Simulation summary

Laves phase KBi₂ by DFT-LDA => formation energy -0.36 eV/atom